We ran DFT-LDA on hexagonal Sc2GaTe (P6_3/mmc, no. 194) and found that its density is 5.40 g cm⁻³, its energy relative to competing phases is 187 meV per atom and its total density of states (TDOS) at E_F is 0.58 per eV per atom.